MgLa2SiO6 (space group I4/m) was studied in DFT-HSE06, where its computed smallest direct gap equals 5.029 eV. Within DFT-HSE06, ordered In0.8Al0.2Sb (space group I-4) is found to have a computed smallest direct gap of 0.666 eV and a hole mass (harmonic mean over directions) of 0.087 m_e. Hf2PtS6 (space group P-3m1) was studied in r²SCAN+D3(BJ), where its computed smallest direct gap equals 1.668 eV. SrO2 (space group Cmcm) was studied in MGGAC, where its computed smallest direct gap equals 3.688 eV. ordered Mg0.5Cd0.5O (space group R3m) (4 GPa) was studied in evGW@r²SCAN, where its computed smallest direct gap equals 2.802 eV. Sr2SnO2SeS (space group Cm) (biaxially strained by +1% in the (100) plane) was studied in r²SCAN+SOC, where its computed smallest direct gap equals 2.557 eV. Ga2Al3P3N2 (space group R3m) was studied in HSE03+SOC (remark: doubtful: the gap is so narrow that the bands may be crossed or inverted), where its computed smallest direct gap equals 0.124 eV. Within SCAN+rVV10, Li2TiF6 (space group P-31m) (+3.38% shear strain between [0001] and [1-100]) is found to have a computed smallest direct gap of 5.327 eV.